Computed values

* CaScTaIr₂ (100) surface in I-4m2, 8.7 Å thick: PBEsol specific surface energy 1.64 J m⁻²